Calculated properties

PBEsol run on Ca2Li2Br5Cl (P1, #1) finished: ε(0) = 8.9
SCAN run on LaMg6Al2 (P4/mmm) finished: D(E) averaged from about 0.2 eV below to about 0.2 eV above EF = 0.369 states/eV per atom
HSE06+D3 run on 3R-MoS2, +2% uniaxial strain along [1-100] finished: calculated minimum vertical band gap = 2.168 eV, strain energy Es = 4.651 meV/atom, uniaxial stress (tension positive) = 4.344 GPa
r2SCAN+SOC run on Ge13C (I-4m2, #119) finished: D(E) averaged from about 0.4 eV below to about 0.4 eV above EF = 0.073 states/eV per atom
LDA run on 1T-SiTe2 (P-3m1), +1.2% biaxial strain in the (0001) plane finished: wavenumber of the lowest-lying optical phonon at the Brillouin zone centre (negative if imaginary) = 84.19 cm-1
LDA run on Mg2Ba2TeSe3 (Pm, #6) finished: average electron effective mass = 0.20 m_0
r2SCAN run on CdZrZn2 (P4/mmm), on the lattice of MgZrZn2 (remark: without LO-TO splitting) finished: highest Γ-point phonon frequency = 198 cm-1
PBEsol run on ordered In0.625Ga0.375Sb (R3m, #160) (remark: metallic, and in good metals electrons carry most of the heat; the lattice part leaves out scattering by electrons, so may be too high) finished: wavenumber of the lowest-lying optical phonon at the Brillouin zone centre (negative if imaginary) = 18.72 cm-1, mean phonon thermal conductivity κph at a temperature of 300 K = 7.849 W/(m K), lattice thermal conductivity perpendicular to the c axis at 300 K = 8.486 W/(m K), c-axis lattice thermal conductivity at 300 K = 6.575 W/(m K), Tr(κL)/3 at 300 K with zero isotopic mass variance = 7.900 W/(m K)
PBEsol run on Cu2BaAs2 (P4/mmm, #123) finished: bulk resistivity at room temperature = 27.9 micro-ohm cm
r2SCAN run on TiGeO4 (I-4m2, #119), +1% biaxial strain in the (001) plane finished: wavenumber of the lowest-lying optical phonon at the Brillouin zone centre (negative if imaginary) = 190.3 cm-1, mean phonon thermal conductivity κph at a temperature of 300 K = 21.18 W/(m K), lattice thermal conductivity perpendicular to the c axis at 300 K = 22.64 W/(m K), c-axis lattice thermal conductivity at 300 K = 18.25 W/(m K), Tr(κL)/3 at 300 K with zero isotopic mass variance = 21.53 W/(m K)
WC run on NbTaSb2O10 (Amm2, #38) finished: calculated Eg = 2.71 eV
r2SCAN run on ScGe (Cmcm, #63), +0.8% biaxial strain in the (001) plane (remark: without LO-TO splitting) finished: highest Γ-point phonon frequency = 262 cm-1